Calculated properties

Task: estimate the r2SCAN on r2SCAN+rVV10 geometries result for a C atom (bonded to 3 H and C; one of 4 alike) of intact adsorbed SiH3(NiPr2) on fluorinated monoclinic HfO2(-111) surface (18.3 F/nm²) (surface coverage 0.76 nm⁻²) (remark: the surface is metastable, as it has a lower form; a bond of the surface opens).
Answer: ground-state QTAIM charge of C 0.00 e, C Bader charge (core-hole state, incl. hole charge) -1.09 e, Bader electrons gained by the adsorbate upon core-hole creation (overestimates the charge transfer) 0.07 and range of initial-state C 1s core-level shifts among like atoms (max − min) 0.27 eV

Q: What does r2SCAN on r2SCAN+rVV10 geometries give for a C atom (in C4H11HfO2; bonded to 3 H and C; one of 2 alike) of the adsorbed product of the step O-Hf(OEt)3* → O-HfH(OEt)2* + MeCH=O (earlier: Hf(OEt)4 monomer binds at O-H and loses OEt as EtOH) on silanol-terminated SiO2 (α-cristobalite, (101) face) with 4.9 single ≡Si–OH sites per nm² (surface coverage 0.61 nm⁻²) (remark: the product may have lower forms)?
A: The ground-state QTAIM charge of C is 0.00 e, the C Bader charge (core-hole state, incl. hole charge) is -1.08 e and the Bader electrons gained by the adsorbate upon core-hole creation (overestimates the charge transfer) is 0.08.

Q: What does r2SCAN on r2SCAN+rVV10 geometries give for a C atom (bonded to H, O and 2 C) of intact adsorbed AlMe2(OiPr) on bare MgO(100) surface (surface coverage 0.71 nm⁻²)?
A: The ground-state QTAIM charge of C is 0.65 e, the C Bader charge (core-hole state, incl. hole charge) is -0.51 e and the Bader electrons gained by the adsorbate upon core-hole creation (overestimates the charge transfer) is 0.10.

Q: What does r2SCAN on r2SCAN+rVV10 geometries give for a C atom (in C8H13Pt; bonded to H and 2 C; one of 2 alike) of reacted Pt(MeCp)Me3 (split into C8H13Pt (on Ga and N) and CH3 (on Ga)) on bare GaN(10-10) surface (surface coverage 1.01 nm⁻²) (remark: other products may be lower)?
A: The ground-state QTAIM charge of C is -0.27 e, the C Bader charge (core-hole state, incl. hole charge) is -1.24 e, the Bader electrons gained by the adsorbate upon core-hole creation (overestimates the charge transfer) is 0.32 and the range of initial-state C 1s core-level shifts among like atoms (max − min) is 0.27 eV.

Task: estimate the r2SCAN on r2SCAN+rVV10 geometries result for a C atom (in C2H5; bonded to 2 H and C, and to O of the surface) of reacted AlEt3 (split into C4H10Al (on Cu and O) and C2H5O (with O from the slab, with no bond to the surface)) on bare Cu2O(111) (coverage 0.81 per nm²) (remark: another termination may be more stable; the surface is metastable, as it has a lower form; other products may be lower).
Answer: ground-state QTAIM charge of C 0.50 e

Task: estimate the r2SCAN on r2SCAN+rVV10 geometries result for a C atom (in C5H14NOSn; bonded to 3 H and C; one of 2 alike) of the adsorbed product of the step O-Sn(iPr)(NMe2)2* + H2O → O-Sn(iPr)(NMe2)(OH)* + HNMe2 (earlier: Sn(iPr)(NMe2)3 binds at O-H and loses NMe2 as HNMe2) on hydroxylated wz-ZnO(0001) (5.6 μ-OH nm⁻²) (surface coverage 0.92 nm⁻²) (remark: the slab has an unscreened polarization field; the product may have lower forms).
Answer: ground-state QTAIM charge of C -0.03 e, C Bader charge (core-hole state, incl. hole charge) -1.10 e, Bader electrons gained by the adsorbate upon core-hole creation (overestimates the charge transfer) 0.17 and range of initial-state C 1s core-level shifts among like atoms (max − min) 0.09 eV

Task: estimate the r2SCAN on r2SCAN+rVV10 geometries result for a C atom (bonded to 3 H and Al; one of 2 alike) of intact adsorbed AlMe2Cl on NH-terminated TiN(111) (1 ML of NH on the sites of the next N layer) (surface coverage 1.08 nm⁻²) (remark: an idealized termination; a bond of the surface opens).
Answer: ground-state QTAIM charge of C -0.67 e

Q: What does r2SCAN on r2SCAN+rVV10 geometries give for a C atom (in C2H6Ga; bonded to 3 H and Ga; one of 2 alike) of the adsorbed product of the step GaMe3 → GaMe2* + Me* on pristine aluminum (111) substrate (surface coverage 0.91 nm⁻²) (remark: the product may have lower forms)?
A: The ground-state QTAIM charge of C is -0.39 e, the C Bader charge (core-hole state, incl. hole charge) is -1.22 e and the Bader electrons gained by the adsorbate upon core-hole creation (overestimates the charge transfer) is 0.71.

Task: estimate the r2SCAN on r2SCAN+rVV10 geometries result for a C atom (in C2H6In; bonded to 3 H and In; C-In 2.14 Å) of the adsorbed product of the step O-H* + InMe3 → O-InMe2* + CH4 on amorphous Al2O3 surface at a coverage of 7.2 OH per nm² (surface coverage 0.90 nm⁻²) (remark: one small patch, and a learned potential made the glass; the surface is metastable, as it has a lower form; the product may have lower forms).
Answer: ground-state QTAIM charge of C -0.41 e, C Bader charge (core-hole state, incl. hole charge) -1.24 e and Bader electrons gained by the adsorbate upon core-hole creation (overestimates the charge transfer) 0.15

Q: What does r2SCAN give for the (As_Si–F_i) defect complex in 4H-SiC (P63mc, no. 186) (4H phase, q = 0, Si lattice site with 4 Si–C distances of 1.88–1.89 Å)?
A: The C Bader charge (mean of 2 atoms, 1.7 Å from defect centre) is -2.17 e, the Si Bader charge (mean of 2 atoms, 2.2 Å from defect centre) is 2.76 e, the Q_C (Bader, single atom at r = 2.5 Å from the defect centre) is -2.69 e, the Si Bader charge (mean of 2 atoms, 2.6 Å from defect centre) is 2.71 e, the Q_C (Bader, single atom at r = 2.7 Å from the defect centre) is -2.25 e and the Q_C (Bader, single atom at r = 2.8 Å from the defect centre) is -2.67 e.

Q: What does r2SCAN on r2SCAN+rVV10 geometries give for a C atom (bonded to H, 2 C and Ru; one of 6 alike) of intact adsorbed Ru(EtCp)2 on clean, distorted cubic TaN(100) surface (surface coverage 0.65 nm⁻²) (remark: the thin slab distorts; the surface is metastable, as it has a lower form; a lower magnetic state wasn't used; partly dissociated, with a bond stretched by over 18%; a bond of the surface opens)?
A: The ground-state QTAIM charge of C is 0.00 e and the range of initial-state C 1s core-level shifts among like atoms (max − min) is 0.74 eV.

Task: estimate the r2SCAN on r2SCAN+rVV10 geometries result for a C atom (in C6H17HfN2O; bonded to 3 H and N; C-N 1.45 Å) of the adsorbed product of the step O-Hf(NEtMe)3* + H2O → O-Hf(NEtMe)2(OH)* + HNEtMe (earlier: Hf(NEtMe)4 binds at O-H and loses NEtMe as HNEtMe) on amorphous InGaZnO4 surface at a coverage of 6.9 OH per nm² (surface coverage 0.86 nm⁻²) (remark: one small patch, and a learned potential made the glass; the surface is metastable, as it has a lower form; the product may have lower forms).
Answer: ground-state QTAIM charge of C 0.35 e, C Bader charge (core-hole state, incl. hole charge) -0.76 e and Bader electrons gained by the adsorbate upon core-hole creation (overestimates the charge transfer) 0.16

Task: estimate the r2SCAN on r2SCAN+rVV10 geometries result for a C atom (bonded to 3 H and O; one of 4 alike) of intact adsorbed Sn(OMe)4 on pristine copper (111) substrate (surface coverage 1.14 nm⁻²) (remark: partly dissociated, with a bond stretched by over 18%; the hole is probably overscreened in this small cell; a charge-transfer final state, so the main line may lie higher).
Answer: C Bader charge (core-hole state, incl. hole charge) -0.60 e and Bader electrons gained by the adsorbate upon core-hole creation (overestimates the charge transfer) 0.64

Task: estimate the r2SCAN result for carbon interstitial migration in Ta4N5 (I4/m, no. 87) (on the way C takes a site of N and pushes that atom out, at the highest saddle for diffusion in three dimensions, C next to 2 N).
Answer: partial charge on carbon from Bader analysis -0.24 e and carbon atomic volume V from Bader partitioning 6.7 Å^3

Q: What does r2SCAN on r2SCAN+rVV10 geometries give for a C atom (in C6H5CoO; bonded to H, 2 C and Co, and to Ti of the surface) of the adsorbed product of the step CoCp(CO)2 → Co(C5H5)(CO)* + CO* on bare Ti(0001) (coverage 0.84 per nm²) (remark: the product may have lower forms)?
A: The ground-state QTAIM charge of C is -0.23 e, the C Bader charge (core-hole state, incl. hole charge) is -1.27 e and the Bader electrons gained by the adsorbate upon core-hole creation (overestimates the charge transfer) is 0.66.

Task: estimate the r2SCAN on r2SCAN+rVV10 geometries result for a C atom (bonded to 2 C and N) of intact adsorbed aniline on clean Si(111)(2×2), adatom–rest-atom model (surface coverage 0.65 nm⁻²) (remark: the real surface's full reconstruction is left out).
Answer: ground-state QTAIM charge of C 0.24 e, C Bader charge (core-hole state, incl. hole charge) -0.80 e and Bader electrons gained by the adsorbate upon core-hole creation (overestimates the charge transfer) 0.40

Q: What does r2SCAN on r2SCAN+rVV10 geometries give for a C atom (in C2H6Al; bonded to 3 H and Al) of the adsorbed product of the step AlHMe2 → AlMe2* + H* on bare W(110) (coverage 0.88 per nm²) (remark: the product may have lower forms)?
A: The ground-state QTAIM charge of C is -0.71 e, the C Bader charge (core-hole state, incl. hole charge) is -1.35 e and the Bader electrons gained by the adsorbate upon core-hole creation (overestimates the charge transfer) is 0.68.

Task: estimate the r2SCAN on r2SCAN+rVV10 geometries result for a C atom (bonded to O and Co, and to 2 Ru and Al of the surface; one of 2 alike) of intact adsorbed dicobalt hexacarbonyl tert-butylacetylene on bare RuAl(110) surface (surface coverage 1.00 nm⁻²) (remark: partly dissociated, with a bond stretched by over 18%; at best metastable, as a reacted form is lower).
Answer: ground-state QTAIM charge of C 0.41 e, C Bader charge (core-hole state, incl. hole charge) -0.27 e, Bader electrons gained by the adsorbate upon core-hole creation (overestimates the charge transfer) 1.08 and range of initial-state C 1s core-level shifts among like atoms (max − min) 0.11 eV

Task: estimate the r2SCAN result for carbon interstitial migration in IrO2 (P42/mnm, no. 136) (at rest C takes a site of O and pushes that atom out, at the highest saddle for diffusion along [001], C next to 2 O).
Answer: partial charge on carbon from Bader analysis 1.44 e and carbon atomic volume V from Bader partitioning 4.1 Å^3

Q: What does r2SCAN on r2SCAN+rVV10 geometries give for a C atom (in C2H5; bonded to 3 H and C) of the adsorbed product of the step ZnEt2 → ZnEt* + Et* on bare InAs(110) (coverage 0.64 per nm²) (remark: the product may have lower forms)?
A: The ground-state QTAIM charge of C is 0.04 e, the C Bader charge (core-hole state, incl. hole charge) is -1.08 e and the Bader electrons gained by the adsorbate upon core-hole creation (overestimates the charge transfer) is 0.24.

Task: estimate the r2SCAN on r2SCAN+rVV10 geometries result for a C atom (bonded to 3 H and N; one of 8 alike) of intact adsorbed Zr(NMe2)4 on bare Ge(100), with buckled dimers (p(2×2)) (coverage 0.78 per nm²).
Answer: ground-state QTAIM charge of C 0.29 e, C Bader charge (core-hole state, incl. hole charge) -0.80 e, Bader electrons gained by the adsorbate upon core-hole creation (overestimates the charge transfer) 0.20 and range of initial-state C 1s core-level shifts among like atoms (max − min) 0.20 eV

Task: estimate the r2SCAN on r2SCAN+rVV10 geometries result for a C atom (in C5H5Mg; bonded to H, 2 C and Mg; one of 5 alike) of reacted MgCp2 (turned into C10H10ClMg (with Cl from the slab, on Cl and Si)) on Si0.5Ge0.5(100)-2×1 with 1 ML of Cl (one on every dimer atom) (surface coverage 0.82 nm⁻²) (remark: one random arrangement of the alloy; other products may be lower).
Answer: ground-state QTAIM charge of C -0.28 e, C Bader charge (core-hole state, incl. hole charge) -1.29 e, Bader electrons gained by the adsorbate upon core-hole creation (overestimates the charge transfer) 0.13 and range of initial-state C 1s core-level shifts among like atoms (max − min) 0.10 eV

Task: estimate the r2SCAN on r2SCAN+rVV10 geometries result for a C atom (bonded to 3 H and S) of intact adsorbed MeSH on bare Rh(111) (coverage 1.01 per nm²) (remark: at best metastable, as a reacted form is lower).
Answer: ground-state QTAIM charge of C -0.18 e, C Bader charge (core-hole state, incl. hole charge) -1.14 e and Bader electrons gained by the adsorbate upon core-hole creation (overestimates the charge transfer) 0.67

Q: What does r2SCAN on r2SCAN+rVV10 geometries give for a C atom (bonded to H, 2 C and Ru; C-C 1.42 Å, C-Ru 2.20 Å; one of 6 alike) of intact adsorbed (benzene)(1,3-cyclohexadiene)ruthenium on pristine cobalt (0001) substrate (surface coverage 1.19 nm⁻²) (remark: partly dissociated, with a bond stretched by over 18%; a charge-transfer final state, so the main line may lie higher)?
A: The C Bader charge (core-hole state, incl. hole charge) is -1.25 e and the Bader electrons gained by the adsorbate upon core-hole creation (overestimates the charge transfer) is 0.88.

Task: estimate the r2SCAN on r2SCAN+rVV10 geometries result for a C atom (bonded to 3 H and C) of intact adsorbed MeCHO on monoclinic ZrO2(-111) hydroxylated to 4.5 bridged OH groups/nm² (surface coverage 0.75 nm⁻²) (remark: a bond of the surface opens).
Answer: ground-state QTAIM charge of C 0.04 e, C Bader charge (core-hole state, incl. hole charge) -1.11 e and Bader electrons gained by the adsorbate upon core-hole creation (overestimates the charge transfer) 0.19

Task: estimate the r2SCAN on r2SCAN+rVV10 geometries result for a C atom (in CHO2; bonded to H and 2 O) of reacted HCOOH (split into CHO2 (on La) and H (on O)) on La2O3(0001) (hexagonal phase, clean surface) (surface coverage 0.83 nm⁻²) (remark: other products may be lower).
Answer: ground-state QTAIM charge of C 1.68 e

Task: estimate the r2SCAN on r2SCAN+rVV10 geometries result for a C atom (bonded to 3 H and Al; C-Al 1.98 Å) of intact adsorbed AlMe3 on β-Si3N4(10-10) with 4.5 NH2 and 4.5 NH per nm² (coverage 0.76 per nm²).
Answer: ground-state QTAIM charge of C -0.66 e, C Bader charge (core-hole state, incl. hole charge) -1.33 e and Bader electrons gained by the adsorbate upon core-hole creation (overestimates the charge transfer) 0.07

Q: What does r2SCAN on r2SCAN+rVV10 geometries give for a C atom (bonded to 3 H and C; one of 2 alike) of intact adsorbed HNEt2 on pristine molybdenum (110) substrate (surface coverage 0.89 nm⁻²)?
A: The ground-state QTAIM charge of C is 0.00 e, the C Bader charge (core-hole state, incl. hole charge) is -1.10 e and the Bader electrons gained by the adsorbate upon core-hole creation (overestimates the charge transfer) is 0.38.

Task: estimate the r2SCAN on r2SCAN+rVV10 geometries result for a C atom (bonded to 2 O and C) of intact adsorbed acetic acid on fluorine-passivated anatase TiO2(101), 5.2 terminal + 5.2 bridging F per nm² (surface coverage 0.86 nm⁻²) (remark: less sure, as electrons probably drifted into a level that the hole pulls down).
Answer: C Bader charge (core-hole state, incl. hole charge) 0.47 e and Bader electrons gained by the adsorbate upon core-hole creation (overestimates the charge transfer) 0.22

Q: What does r2SCAN on r2SCAN+rVV10 geometries give for a C atom (bonded to 3 H and C; one of 4 alike) of intact adsorbed SiH2(NEt2)2 on pristine iridium (111) substrate (surface coverage 0.63 nm⁻²) (remark: at best metastable, as a reacted form is lower)?
A: The ground-state QTAIM charge of C is -0.03 e, the C Bader charge (core-hole state, incl. hole charge) is -1.12 e, the Bader electrons gained by the adsorbate upon core-hole creation (overestimates the charge transfer) is 0.39 and the range of initial-state C 1s core-level shifts among like atoms (max − min) is 0.25 eV.

Q: What does r2SCAN on r2SCAN+rVV10 geometries give for a C atom (in C5O5W; bonded to O and W; one of 3 alike) of the adsorbed product of the step W(CO)6 → W(CO)5* + CO* on pristine ruthenium (0001) substrate (surface coverage 0.99 nm⁻²) (remark: the product may have lower forms)?
A: The ground-state QTAIM charge of C is 0.90 e, the C Bader charge (core-hole state, incl. hole charge) is 0.26 e, the Bader electrons gained by the adsorbate upon core-hole creation (overestimates the charge transfer) is 0.92 and the range of initial-state C 1s core-level shifts among like atoms (max − min) is 0.14 eV.

Task: estimate the r2SCAN on r2SCAN+rVV10 geometries result for a C atom (bonded to 2 C and 2 Co) of intact adsorbed dicobalt hexacarbonyl tert-butylacetylene on bare C54-TiSi2(001) (coverage 0.64 per nm²) (remark: the thin slab distorts; the surface is metastable, as it has a lower form; partly dissociated, with a bond stretched by over 18%).
Answer: ground-state QTAIM charge of C -0.15 e, C Bader charge (core-hole state, incl. hole charge) -1.19 e and Bader electrons gained by the adsorbate upon core-hole creation (overestimates the charge transfer) 0.92